[HSEsol] rhombohedral Y₂TeS (R3m), I_Te defect, 1 of 13 replaced (remark: doubtful: the average over energy may be far from the value at the Fermi level itself, and can even change the other way): mean density of states in a window of roughly ±0.4 eV centred on E_F = 0.314 states/eV per atom
[PBEsol] rhombohedral RhPd₃Te₆ (R3), Hᵢ× defect, 30 atoms per supercell: mean density of states in a window of roughly ±0.4 eV centred on E_F = 0.522 states/eV per atom